{"formula": "fluorine-terminated (110) face of rutile TiO2 with 5.2 bridging and 5.2 singly coordinated F per nm²", "case": "etch step *TiF + HF(g) → *TiF-F + H (on 1 O) (HF splitting its H-F bond), periodic surface cell, 1.15 nm² in area", "xc": "r2SCAN+rVV10", "remark": "not checked against measurements; sensitive to the slab's thickness; the surface is metastable, as it has a lower form", "activation barrier (from the adsorbed state) [eV]": 1.16, "transition-state energy (relative to the separated reactants) [eV]": 0.86, "reverse barrier [eV]": 0.23, "overall barrier (largest rise from any state to a later one) [eV]": 1.16}
{"formula": "amorphous Al2O3 sandwiched between TiN(001) electrodes with 5.2 additional O atoms/nm²", "case": "Ti atom (bonded to 5 O at 1.75 to 2.18 Å and 1 N at 2.06 Å; bonded to the added O; 1.9 Å into the amorphous Al2O3 from the electrode's outer plane) at interstitial O (1.7 Å into the amorphous Al2O3 from the electrode's outer plane) in a stack", "xc": "r2SCAN ΔSCF", "remark": "atoms' shifts narrowly missed their lab check; one small model of the interface; the stack has a lower, rebuilt form; includes a wider rearrangement of the stack; atoms move off their sites; a final state screened by an electron from the metal, up to 1 eV under the poorly screened one", "core-level Ti 2p3/2 binding energy (from the Fermi level, calibrated to one measured line) [eV]": 456.39, "core-level Ti 2p binding-energy shift (relative to the mean line inside the electrode without the defect) [eV]": 1.35}
{"formula": "acid hydrolysis of the Si–C bond in the low-k organosilicate cluster model Si(CH3)(OH)2-CH3 by aqueous H3O⁺", "case": "microsolvated by 3 additional H2O, c(etchant) = 1 mol/L, dissociative path", "xc": "ωB97M-V/C-PCM//B3LYP-D4", "remark": "this method missed its lab check; the change with temperature is unreliable; probably too high, as the hydronium must stay beside the bond", "log10 of the Eyring rate per bond in s⁻¹ (80 °C, 1 mol/L of etchant)": -12.2, "log10 of the Eyring rate per bond in s⁻¹ (160 °C, 1 mol/L of etchant)": -9.3}
{"formula": "wurtzite AlN with 12.5% Li and 25% Si on the cation sublattice", "case": "stress-free, single Al30Si12Li6N48 special quasirandom structure, collective polarization reversal through the hexagonal-BN-like intermediate", "xc": "PBEsol", "remark": "not checked against measurements", "switching barrier [meV per formula unit]": 189.0, "energy of the reversed state relative to the start, with the dopants left in place [meV per formula unit]": -0.2, "spontaneous polarization (half the charge switched along c) [μC/cm²]": 138.5}
{"formula": "α-Al2O3", "sg": "R-3c", "case": "C on O's site next to F on O's site, charge -3, C1 symmetry, local vibrational mode: the highest of 2", "xc": "r²SCAN", "remark": "its lab check passed, but had no case like this", "isotope shift of the harmonic wavenumber (¹³C in place of ¹²C at the defect's C) [cm-1]": -31.3}
{"formula": "MoC", "sg": "P-6m2", "case": "vacancy-assisted Cr migration, on the Mo sublattice, in a pair with one Mo vacancy", "xc": "PBEsol on r2SCAN geometries", "remark": "not checked against measurements", "solute-vacancy binding energy (positive if they attract) [eV]": 0.06}
{"formula": "inward diffusion of S at the N-terminated ε-TaN(10-11) surface", "case": "1.2 S atoms/nm², from its most stable site on the surface to that 2.15 to 4.3 Å deep", "xc": "RPBE + harmonic transition-state theory on rescaled rev-vdW-DF2 geometries and vibrations", "remark": "not checked against measurements; rough, as the saddle is mainly a motion of other atoms; the saddle leads to a state with a displaced host atom", "log10 of the rate constant in s⁻¹ (200 °C)": -89.5, "log10 of the rate constant in s⁻¹ (300 °C)": -71.8, "log10 of the rate constant in s⁻¹ (400 °C)": -59.4}
{"formula": "α-quartz SiO2", "case": "K–Al defect pair (K_i–Al_Si), charge +1, spin 1/2, about C1 symmetry, nucleus: O with 2 Si at 1.61 to 1.63 Å, 4.84 Å from the atom with the most spin", "xc": "HSE06", "remark": "HSE06, which gave the structure, may spread the hole too far", "principal ¹⁷O hyperfine value (smallest in size) [MHz]": -4.03, "principal ¹⁷O hyperfine value (middle in size) [MHz]": -4.19, "principal ¹⁷O hyperfine value (largest in size) [MHz]": -11.9, "core-polarization part of the isotropic ¹⁷O hyperfine coupling [MHz]": 1.95}